DFT results

According to DFT (r2SCAN), alpha-quartz SiO2 in P3221 has an energy of formation of -3.0 eV per atom. When SiO2 (P3221) is measured, the formation enthalpy is -911.5 kJ/mol, or -3.149 eV/atom (low-temperature quartz, 298 K).
At the DFT (LDA) level, trigonal Mo3SSe3Te2 in P3m1 shows a volume of 20 Å³ per atom.
At the DFT (PBEsol) level, tetragonal ZrNi2P2 (zirconium nickel phosphide) in I4/mmm shows a volume of 13 Å³ per atom.
At the DFT (r2SCAN) level, VSnO4 in Cmmm shows a net moment of 0.2 μB per atom.
According to evGW@r²SCAN, AsTeS2 in P1 has a calculated smallest direct gap of 1.444 eV.
According to HISS, orthorhombic HfTaTi2N4 (hafnium tantalum titanium nitride) in Cmmm (lattice fixed to that of HfZrTi2N4) (remark: doubtful: the k-mesh, or the interpolation on it, may be too coarse) has a density of states within about 0.2 eV of the Fermi level of 0.392 states/eV per atom.
According to DFT (r2SCAN), tetragonal InGa6P7 (indium gallium phosphide) in I-4m2 has an energy of formation of -0.5 eV per atom.
At the MACE-MPA-0 (machine-learned potential) level, Cd4Zn2S3Se3 in P3m1 (remark: without LO-TO splitting) shows a top optical phonon of 290 cm⁻¹.
At the SCAN+rVV10 level, wurtzite BeTe in P63mc (-1.2% biaxial strain in the (0001) plane) shows a calculated smallest direct gap of 3.260 eV. Experiment gives unstrained BeTe (F-43m) a smallest direct gap of 4.1 eV (298 K).
At the hybrid DFT (HSE06) level, rhombohedral PdPt2Bi2 intermetallic in R-3m shows a density of states within about 0.2 eV of the Fermi level of 0.336 states/eV per atom, a shear modulus (Hill average) of 25.50 GPa, a Young's modulus (Hill average) of 71.37 GPa, an elastic constant C11 of 146.2 GPa, an elastic constant C12 of 116.1 GPa and an elastic constant C13 of 92.14 GPa.
At the DFT (r2SCAN) level, tetragonal LiCuInAlTe4 in I-4 shows a lattice constant a of 6.197 Å, a lattice constant c of 12.51 Å, a density of 4.995 g/cm³, a mean distance to the nearest neighbour of 2.651 Å, a shortest distance from Cu to its first shell of neighbours of 2.607 Å and a longest distance from Cu to its first shell of neighbours of 2.607 Å.
According to DFT (r2SCAN), Hf2RuCu in Fm-3m (+1.6% uniaxial strain along [110], other dimensions held) has a mean distance to the nearest neighbour of 2.798 Å, a shortest distance from Hf to its first shell of neighbours of 2.797 Å and a longest distance from Hf to its first shell of neighbours of 2.831 Å.